{"compound": "cubic K2HfWO6", "space_group": "Fm-3m, #225", "method": "HSE06", "mean atomic volume [Å^3/atom]": 13}
{"compound": "HfPtCuSi2", "space_group": "I-4m2", "method": "AM05", "mean atomic volume [Å^3/atom]": 15}
{"compound": "V6GaSb", "space_group": "Pm-3", "method": "HSEsol+SOC", "mean atomic volume [Å^3/atom]": 14}
{"compound": "orthorhombic ordered Hf0.25Zr0.25Ti0.5N", "space_group": "Pmm2, #25", "method": "OFR2", "mean atomic volume [Å^3/atom]": 11}